Formula	Space group	System	Theory	Remark	Result
cubic NiAl (nickel monoaluminide)	Pm-3m, cubic	zirconium on the nickel site (Zr_Ni)	RPBE	not checked against measurements; may not be converged with the cell's size	formation energy relative to the most stable Zr site in the extreme Ni-rich limit, where a native defect has zero formation energy 2.61 eV; formation energy relative to the most stable Zr site in the extreme Al-rich limit, where a native defect has zero formation energy 0.80 eV; formation energy relative to the most stable Zr site, at the midpoint of the chemical potential range 1.70 eV
orthorhombic TiSi₂ (titanium disilicide)	Fddd, orthorhombic	zirconium on the silicon site (Zr_Si), with a the shortest axis and c the longest	RPBE	not checked against measurements	formation energy relative to the most stable Zr site in the extreme Ti-rich limit, where a native defect has zero formation energy 0.29 eV; formation energy relative to the most stable Zr site in the extreme Si-rich limit, where a native defect has zero formation energy 5.33 eV; formation energy relative to the most stable Zr site, at the midpoint of the chemical potential range 2.81 eV
tetragonal MoSi₂ (molybdenum disilicide)	I4/mmm, tetragonal	zirconium on the molybdenum site (Zr_Mo)	RPBE	not checked against measurements	formation energy relative to the most stable Zr site in the extreme Mo-rich limit, where a native defect has zero formation energy 2.53 eV; formation energy relative to the most stable Zr site in the extreme Si-rich limit, where a native defect has zero formation energy 0.00 eV; formation energy relative to the most stable Zr site, at the midpoint of the chemical potential range 0.00 eV
cubic CoSi (cobalt monosilicide)	P2₁3, cubic	zirconium on the silicon site (Zr_Si)	DFT (r2SCAN)	not checked against measurements	formation energy relative to the most stable Zr site in the extreme Co-rich limit, where a native defect has zero formation energy 0.00 eV; formation energy relative to the most stable Zr site in the extreme Si-rich limit, where a native defect has zero formation energy 0.00 eV; formation energy relative to the most stable Zr site, at the midpoint of the chemical potential range 0.00 eV
cubic RuAl (ruthenium aluminide)	Pm-3m, cubic	zirconium on the aluminum site (Zr_Al)	DFT-PBEsol	not checked against measurements	formation energy relative to the most stable Zr site in the extreme Ru-rich limit, where a native defect has zero formation energy 0.00 eV; formation energy relative to the most stable Zr site in the extreme Al-rich limit, where a native defect has zero formation energy 0.00 eV; formation energy relative to the most stable Zr site, at the midpoint of the chemical potential range 0.00 eV